Calculated properties

- gas-phase dissociative electron attachment e⁻ + ZnHEt → ZnEt + H⁻: CCSD(T)//ωB97X-D3(BJ) (remark: not checked against measurements) thermochemical threshold energy at 0 K 2.62 eV
- dissociative electron capture by gaseous WOBr to give WO⁻ and atomic bromine: ωB97M-V//ωB97X-D3(BJ) (remark: not checked against measurements) thermochemical threshold energy at 0 K 2.72 eV
- the gas-phase dissociative electron attachment e⁻ + ZnCl2(AsH3) → ZnCl(AsH3) + Cl⁻: ωB97M-V//ωB97X-D3(BJ) (remark: not checked against measurements) thermochemical threshold energy at 0 K 0.93 eV
- dissociative electron capture by gaseous CH2FI to give CHFI⁻ and atomic hydrogen: PBE0-D3(BJ)//ωB97X-D3(BJ) (remark: not checked against measurements) thermochemical threshold energy at 0 K 2.64 eV
- the gas-phase ion-pair formation e⁻ + TeHBr → TeBr⁺ + H⁻ + e⁻: PBE0-D3(BJ)//ωB97X-D3(BJ) (remark: not checked against measurements) thermochemical threshold energy at 0 K 10.54 eV
- gas-phase dissociative ionization e⁻ + BMeBr2 → BMeBr + Br⁺ + 2 e⁻: ωB97M-V//ωB97X-D3(BJ) (remark: not checked against measurements) thermochemical threshold energy at 0 K 16.10 eV
- gas-phase dissociative ionization e⁻ + ZrMe3 → ZrMe2⁺ + CH3 + 2 e⁻: B2GP-PLYP-D3(BJ)//ωB97X-D3(BJ) (remark: not checked against measurements) thermochemical threshold energy at 0 K 9.28 eV
- gas-phase DI process e⁻ + Mo(C6H6)(CO) → 2e⁻ + Mo(CO)⁺ + C6H6: B2GP-PLYP-D3(BJ)//ωB97X-D3(BJ) (remark: not checked against measurements) thermochemical threshold energy at 0 K 9.48 eV
- gas-phase dissociative electron attachment e⁻ + Si(OH)(OMe)2 → Si(OMe)2 + OH⁻: CCSD(T)//ωB97X-D3(BJ) (remark: not checked against measurements) thermochemical threshold energy at 0 K 1.58 eV
- the gas-phase dissociative electron attachment e⁻ + AsOCl3 → AsOCl2 + Cl⁻: PBE0-D3(BJ)//ωB97X-D3(BJ) (remark: not checked against measurements) thermochemical threshold energy at 0 K -0.73 eV
- the gas-phase dissociative electron attachment e⁻ + ZrCl4(NHMe2) → ZrCl3(NHMe2) + Cl⁻: ωB97M-V//ωB97X-D3(BJ) (remark: not checked against measurements) thermochemical threshold energy at 0 K 1.10 eV
- gas-phase ion-pair formation e⁻ + IrCp(PMe3) → IrCp⁻ + PMe3⁺ + e⁻: B2GP-PLYP-D3(BJ)//ωB97X-D3(BJ) (remark: not checked against measurements) thermochemical threshold energy at 0 K 9.68 eV
- the gas-phase dissociative electron attachment e⁻ + Al(dmae) → Al + dmae⁻, dmae: 2-dimethylaminoethoxo: PBE0-D3(BJ)//ωB97X-D3(BJ) (remark: not checked against measurements) thermochemical threshold energy at 0 K 3.45 eV
- dissociative electron attachment to gas-phase SnH3(CF3) producing SnH3⁻ and CF3: r2SCAN-D4//ωB97X-D3(BJ) (remark: not checked against measurements) thermochemical threshold energy at 0 K 0.75 eV
- gas-phase O⁺ formation via e⁻ + NbO → Nb + O⁺ + 2e⁻: B2GP-PLYP-D3(BJ)//ωB97X-D3(BJ) (remark: not checked against measurements) thermochemical threshold energy at 0 K 21.45 eV
- ionizing electron–MoBr(CO)4 collision producing MoBr(CO)3 + CO⁺ + 2e in the gas phase: PBE0-D3(BJ)//ωB97X-D3(BJ) (remark: not checked against measurements) thermochemical threshold energy at 0 K 15.15 eV